C15H15F2NO3 (P-1)
functional: r²SCAN+rVV10
E_hull: 243 meV/atom
cohesive energy of the solid: 4.93 eV atom⁻¹
density ρ: 1.51 g/cc

C20H20N6O8Zn (P-1)
functional: r²SCAN+rVV10
calculated smallest direct band-gap energy Eg,dir: 2.90 eV